Calculated properties

Calculations on an O atom (bonded to 1 In and 2 Ga; 3.81 Å from the defect) at interstitial H (charge +1; as a hydroxyl; nearest metals Ga at 2.5 Å, In at 2.6 Å, Ga at 2.6 Å, In at 2.7 Å and In at 2.9 Å) in a-InGaO (In:Ga = 1:2) with LAK on r2SCAN geometries (remark: such values missed their lab check; a learned potential made the glass) yield a ¹⁷O quadrupole coupling constant (C_Q) of 4.58 MHz.